Simulation summary

HSE06-D3(BJ)//r2SCAN+rVV10 predicts that the reaction [C5H13O2Si]* + Ru(tmm)(CO)3 → [C5H13O2Si]Ru(tmm)(CO)2* + CO (Ru(tmm)(CO)3 = tricarbonyl(trimethylenemethane)ruthenium) at a full inhibitor layer of trimethoxy(propyl)silane (bound by Si(nPr)(OMe)3 + H* → SiC5H13O2* + CH4O; 1.6 per nm²), less one molecule per cell, on amorphous Ta$_{2}$O$_{5}$ surface with an OH density of 4.7 nm⁻² (1.27 nm² cell) (remark: not checked against measurements; one patch of a glass that a learned potential made; the slab has a lower form) has a reaction energy before product desorption, relative to the separated reactants of 0.65 eV and a ΔE, separated reactants → separated products of 1.00 eV.
HSE06 on r2SCAN geometries predicts that a Ga atom (bonded to 4 O at 1.79 to 1.93 Å) in amorphous In-Ga-Zn oxide (In:Ga:Zn = 1:3:2) (defect-free, quenched sample 3) (remark: such values missed their lab check; a learned potential made the glass) has a C_Q (e²qQ/h) of ⁷¹Ga of -22.9 MHz.
r²SCAN predicts that an O atom (bonded to 2 In and 1 Zn; 3.26 Å from the defect) at an O vacancy holding two H (charge 0; as two H on metals; the missing O was bonded to 4 In; nearest metals In at 1.9 Å, In at 2.4 Å, In at 2.6 Å, In at 3.5 Å and In at 3.6 Å) in amorphous In-Ga-Zn oxide (In:Ga:Zn = 2:1:1) (remark: such values missed their lab check; a learned potential made the glass; includes a lasting rearrangement of the glass) has a C_Q(¹⁷O) of -3.81 MHz and a η (EFG) of 0.82.
r2SCAN+rVV10 gives the reaction AlH2* + F* + H2(g) → AlH3* + HF(g) at a top Al atom (originally bonded to 2 O and 2 F) on amorphous Al2O3 with 7.2 F per nm² (1.11 nm² cell) (remark: not checked against measurements; a state may be metastable; one patch of a glass that a learned potential made; the surface is metastable, as it has a lower form) a reaction energy of the ligand's uptake of 2.60 eV.